Computed values

SrMg2Pt (R3m) was studied in DFT-r2SCAN, where its computed band-gap energy equals 0.00 eV.